M-type LuTaO4 (C2/c), at 5 GPa | revPBE (remark: doubtful: it includes the strain energy of another functional's geometry) | enthalpy with the P-4m2 phase taken as zero: -174.2 meV atom⁻¹
LaYNi2O6 (#123) | DFT-LDA | N(E) within ~0.2 eV of EF: 0.276 states/eV per atom
Ga7P4Sb3 (Cm), -0.75% biaxial strain in the (001) plane | DFT (PBE) | atomic volume: 24.1 A^3/atom
NbAg (#123), +1.5% biaxial strain in the (001) plane | DFT (PBE) | N(E) within ~0.2 eV of EF: 0.978 states/eV per atom | mean Fermi velocity ⟨vF⟩: 5.278 10⁵ m/s
Cs3MgCl5 (#140) | DFT (PBEsol) | formation energy: -2.01 eV atom⁻¹
WAg (#221), at 8 GPa | MACE-MPA-0 (machine-learned potential) | atomic volume: 16.0 A^3/atom
delta′-niobium(III) nitride (#194), -1% biaxial strain in the (0001) plane | DFT (PBEsol) | lattice constant a: 2.928 Å | length of lattice vector c: 5.534 Å | ρ: 8.641 g/cm3 | average nearest-neighbor distance: 2.185 Å | shortest center-to-vertex distance in the Nb coordination polyhedron: 2.185 Å | longest Nb–X distance (X = first-shell neighbor): 2.185 Å; vs expt.: unstrained NbN (NaCl type, Fm-3m): density 8.4 g/cm³; unstrained NbN (δ', anti-NiAs type, P63/mmc): a = 2.968, c = 5.549 Å (298 K)
trirutile zinc tantalate | DFT (PBEsol) (remark: doubtful: it includes the strain energy of another functional's geometry) | formation energy: -2.67 eV atom⁻¹